DFT results

Formula; Symmetry; System; Method; Result
MoB; I41/amd; +2.25% shear strain between [110] and [001]; optB86b-vdW; "density of states within about 0.2 eV of the Fermi level 0.343 states/eV per atom; energy relative to the unstrained cell 3.498 meV/atom; shear stress 4.832 GPa"
C5MoW4; No. 38; -; PBEsol; "density of states within about 0.2 eV of the Fermi level 0.160 states/eV per atom; shear modulus (Hill average) 289.1 GPa; Young's modulus (Hill average) 699.4 GPa; Poisson's ratio (Hill average) 0.210; longitudinal speed of sound in a polycrystal 7.386 km/s; transverse speed of sound in a polycrystal 4.477 km/s"